Q: What does DFT-r2SCAN give for GaSiO6P [P1] (remark: without LO-TO splitting)?
A: The maximum zone-center phonon frequency (no LO-TO splitting) is 1155 cm⁻¹.

Q: What does GW (G₀W₀@r2SCAN) give for La2Cd3Sn3O12 [P-1] (start: r²SCAN)?
A: The calculated band gap is 3.01 eV.

Q: What does r2SCAN+rVV10, from the optical spectrum give for CsTlPo4 [P4/mmm]?
A: The ħω_p (Drude) is 6.56 eV.

Task: estimate the DFT-r2SCAN result for Ti17O24S10 [C2].
Answer: mass density 3.32 g/cm³, energy relative to the most stable decomposition products 29 meV/atom and cohesive energy of the solid 6.24 eV/atom

Task: estimate the DFT-r2SCAN result for rubidium hexafluorobromate(V) [R-3m].
Answer: mass density 3.52 g/cm³, energy relative to the most stable decomposition products -60 meV/atom and cohesive energy of the solid 2.49 eV/atom

Q: What does at 0 K, LDA give for Ti7Cd5PbO20 [P1]?
A: The largest clamped electro-optic coefficient is 42.94 pm/V, the highest clamped EO figure of merit n³r is 728.7 pm/V and the highest ratio of constant-strain n³r to relative permittivity along the field is 8.02 pm/V.

Task: estimate the DFT-PBEsol result for cadmium iodate [P1].
Answer: formation energy per atom -0.58 eV/atom

Task: estimate the r2SCAN+rVV10 result for CdI2-type silicon disulfide.
Answer: electron band mass 0.39 m_e

Q: What does DFT-r2SCAN give for YTiO3Cl [P4/nmm]?
A: The ω_max(Γ) without LO-TO splitting is 1042 cm⁻¹.

Q: What does DFT-r2SCAN give for beryllium silicate [R-3]?
A: The ε_∞ is 2.74.

Q: What does DFT-r2SCAN give for LiNaB12C2 [Pm]?
A: The static relative permittivity is 8.0.

Q: What does linear response in PBEsol give for PdLaGe [I4_1md]?
A: The electron-phonon coupling constant λ is 0.72.

Q: What does DFT-r2SCAN give for Ti5Si3C [P6_3/mcm]?
A: The total magnetic moment per atom is 0.00 μB/atom.

Q: What does r2SCAN+D4 give for Cd2LiCl5 [P3m1]?
A: The formation energy per atom is -1.57 eV/atom.

Task: estimate the r2SCAN+rVV10 result for ThMgTe3 [Cmcm].
Answer: mass density 7.00 g/cm³, energy relative to the most stable decomposition products -15 meV/atom and cohesive energy of the solid 4.42 eV/atom

Q: What does DFT-r2SCAN give for Na2FeAgAs2 [P-4m2]?
A: The energy separation between the highest and second-highest valence bands at the VBM k-point is 0.43 eV, the smallest splitting between the lowest and next conduction bands near the conduction band minimum is 0.04 eV and the minimum VB1–VB2 splitting over states near the VBM is 0.36 eV.